DFT results

At the r2SCAN+rVV10 level, Pt adatom on a free-standing 1T-HfSe₂ monolayer containing a single top-layer Se vacancy (remark: this method missed its lab check) shows an energy relative to an adatom on the pristine sheet at the transition state for passing through of -0.87 eV. According to r2SCAN+rVV10, one C atom on free-standing graphene with a single C vacancy (remark: barely checked against measurements) has a ΔE vs a pristine-sheet adatom (deepest site) of -14.54 eV.